First-principles data

When the gas-phase reaction WBr5 → WBr4 + Br is calculated with RPBE//PBE0-D3(BJ) (remark: not checked against measurements; spin-orbit coupling is treated only roughly), the ΔH_rxn at 298 K is 185.7 kJ/mol.

We ran optB88-vdW//PBE0-D3(BJ) on the gas-phase reaction RhH(CO)4 → Rh(CO)4 + H (remark: not checked against measurements) and found that its ΔH_rxn at 298 K is 273.5 kJ/mol.

We ran PBE0-D3(BJ) on the gas-phase reaction HfBr3 → HfBr2 + Br (remark: not checked against measurements) and found that its ΔH_rxn at 298 K is 440.0 kJ/mol and its entropy of reaction at 298 K and 1 bar is 121 J/(mol K).

We ran PBE0-D3(BJ)//ωB97X-D3(BJ) on the gas-phase addition Nb((CH3)3CN)(N(CH3)2)3 + SiH4 → Nb((CH3)3CNH)(N(CH3)2)3(SiH3) (remark: not checked against measurements) and found that its heat of reaction ΔH at 298 K is 21.1 kJ/mol.

We ran PBE0-D3(BJ)//ωB97X-D3(BJ) on the gas-phase ligand exchange Cu(Me-amd) + BH3 → CuH + BH2N(C(CH3)(NCH3))(CH3) (Me-amd: N,N'-dimethylacetamidinate) (remark: not checked against measurements) and found that its heat of reaction ΔH at 298 K is -114.6 kJ/mol.

When the gas-phase reaction ZnCl(O2CH) → ZnHCl + CO2 is calculated with CCSD(T)//PBE0-D3(BJ) (remark: not checked against measurements), the heat of reaction at 298 K (ΔH, negative if exothermic) is 63.1 kJ/mol.

When the gas-phase reaction Al(CH2CHCH2)(C2H5)2 → Al(CH2CHCH2) + CH3CH2CH2CH3 is calculated with ωB97M(2)//PBE0-D3(BJ) (remark: not checked against measurements), the ΔH_rxn at 298 K is 93.0 kJ/mol.

When the gas-phase protolysis Cu(dmap)2 + HCl → Cu(dmap)Cl + Hdmap (Hdmap: 1-dimethylamino-2-propanol, dmap: 1-dimethylamino-2-propoxide) is calculated with PBE0-D3(BJ)//ωB97X-D3(BJ) (remark: the same calculation in ωB97M-V missed its lab check on transition metals' reaction enthalpies), the heat of reaction ΔH at 298 K is -17.5 kJ/mol.

We ran ωB97M(2)//PBE0-D3(BJ) on the gas-phase reaction NbEt5 + H2O → NbEt4(OH) + C2H6 (remark: not checked against measurements) and found that its heat of reaction at 298 K (ΔH, negative if exothermic) is -158.3 kJ/mol.

We ran CCSD(T)//ωB97X-D3(BJ) on the gas-phase protolysis PtCl2(CO)2 + HCOOH → Pt(HCOO)Cl(CO)2 + HCl (remark: the same calculation in ωB97M-V missed its lab check on transition metals' reaction enthalpies) and found that its heat of reaction ΔH at 298 K is 32.1 kJ/mol.

We ran ωB97M(2)//PBE0-D3(BJ) on the gas-phase reaction Al(CH3CH(CH2)CH3)2(MeCp) → AlH(CH3CH(CH2)CH3)(MeCp) + CH3C(CH2)CH3 (remark: the same calculation in ωB97M-V missed its lab check) and found that its ΔH_rxn at 298 K is 101.9 kJ/mol.

We ran CCSD(T)//PBE0-D3(BJ) on the gas-phase reaction Ge(NMe2)2 → GeH(NMe2) + MeN=CH2 (remark: not checked against measurements) and found that its heat of reaction at 298 K (ΔH, negative if exothermic) is 134.4 kJ/mol.